Calculated properties

tetragonal Ti3Rh2Pd (101) (P4/mmm), 11.2 Å slab by rMS-RPBEl → density of states within about 0.2 eV of the Fermi level 0.887 states/eV per atom
tetragonal HfZrBi (110) (I4mm), 5.3 Å slab by PBEsol (remark: doubtful) → density of states within about 0.2 eV of the Fermi level 1.108 states/eV per atom
Ti2FeIn, (110) film, ~8 Å thick, indexed on the ordered crystal's axes by PBEsol → density of states within about 0.2 eV of the Fermi level 0.936 states/eV per atom
ErZn, (110) film, ≈7 Å thick, Er → Lu substitution at the outermost Er sites by r2SCAN (remark: doubtful) → density of states within about 0.2 eV of the Fermi level 0.915 states/eV per atom, spin polarisation near the Fermi level -3.25 %
TiNb2Ru3 (P-3m1), (11-20) surface, 8.8 Å film by r2SCAN (remark: doubtful) → density of states within about 0.2 eV of the Fermi level 0.586 states/eV per atom
orthorhombic TiV2Mn (100) (Immm), 8.8 Å slab by BEEF-vdW → density of states within about 0.2 eV of the Fermi level 1.059 states/eV per atom, spin polarisation near the Fermi level 20.42 %, largest spin moment on one atom 2.927 μB
orthorhombic GaAl2PAs2 (001) (Immm), 11.3 Å slab by r²SCAN+D3(BJ) → density of states within about 0.2 eV of the Fermi level 0.239 states/eV per atom
Mn3Al2B2 (Cmmm), (100) surface, 7.1 Å film by WC → density of states within about 0.2 eV of the Fermi level 0.604 states/eV per atom, spin polarisation near the Fermi level -2.62 %, largest spin moment on one atom 3.812 μB
MoP2 (Cmc21), (100) surface, 9.4 Å film by r²SCAN+rVV10 → density of states within about 0.2 eV of the Fermi level 0.591 states/eV per atom
Ca2Sn2AsP, (110) film, ≈12-Å-thick layer by PBEsol → density of states within about 0.2 eV of the Fermi level 0.283 states/eV per atom
monoclinic Rh5Sn (010) (C2/m), 5.8 Å slab by PBEsol → density of states within about 0.2 eV of the Fermi level 1.694 states/eV per atom
Ni2As (Fm-3m), (111) surface, 15.6 Å film by BLYP → density of states within about 0.2 eV of the Fermi level 0.815 states/eV per atom